[LDA] Si2SnGe (P-4m2): calculated band gap = 0.00 eV
[PET-MAD-S 1.6 (machine-learned potential)] rhombohedral InGa₂Al₂As₅ (R3m): ΔHf = -0.48 eV/atom
[PBE] tetragonal KNa₂AsO₄ (I-42m), Sn substituting for As (Sn(As)), substitution level 1/4 (remark: doubtful: it includes the strain energy of another functional's geometry): substitution energy = 3.06 eV
[SevenNet-0 (machine-learned potential)] hexagonal NiS(10-10) slab, film thickness 12.0 Å: surface energy = 0.14 J/m2
[r2SCAN] Ta2NbGe6 (C222), V substituting for Ta, 1 in 8: DOS within ~0.4 eV of EF = 0.332 states/eV per atom
[PBE+D3(BJ)] trigonal ordered HfS₁.₅Se₀.₅ (P3m1), neutral Hf self-interstitial (Hfᵢ), 24-atom cell, chemical potentials of the pure elements (remark: doubtful): formation energy E_f = -1.58 eV
[LDA] rhombohedral NaNbO₃ (R3c): ΔHf = -2.88 eV/atom [observed: NaNbO3 (Pbcm): formation enthalpy -1315.9 kJ/mol (298 K)]
[r2SCAN] trigonal Sn₃SSeTe (P3m1): mean atomic volume = 28.5 Å³/atom
[LDA] orthorhombic Sc₂AlN₃(001) slab (Immm), film thickness 13.9 Å: calculated smallest valence-to-conduction band gap at the same k-point = 0.600 eV
[PBE] tetragonal ordered Hf₀.₇₅Ti₀.₂₅O₂ (I-42m): direction-averaged optical dielectric constant = 5.364, long-wavelength refractive index n∞ averaged over polarisation directions = 2.316, optical birefringence (extraordinary minus ordinary) = -0.148
[PBEsol] In2Ga6As5N3 (Pm): ΔHf = -0.13 eV/atom
[PBEsol] tetragonal CoNi₂Si₆(100) slab (I4/mmm), film thickness 7.6 Å (remark: doubtful: it includes the strain energy of another functional's geometry): surface energy = 1.66 J/m2
[r2SCAN] monoclinic Sn₂Ge₂C (Cm), In substituting for Sn (In(Sn)) (site 2 of 4), with 25% indium: a = 13.03 Å, lattice parameter b = 3.737 Å, c-axis lattice parameter = 9.991 Å, mean dopant-site bond length (CN = 2) = 2.251 Å, relative variation of the volume per atom = -1.238 %
[MACE-MPA-0 (machine-learned potential)] monoclinic CoGe (C2/m), (100) surface, 5.6 Å film: surface energy = 1.69 J/m2
[GFN1-xTB (tight binding)] orthorhombic ordered Ge₁.₅Si₁.₅C (Pmm2): DOS within ~0.4 eV of EF = 0.103 states/eV per atom
[PBE] tetragonal Hf₂TaNbC₄(110) slab (P4/mmm), film thickness 4.6 Å: average nearest-neighbor distance = 2.204 Å, film thickness (nucleus to nucleus) = 2.312 Å, smallest interatomic separation = 2.135 Å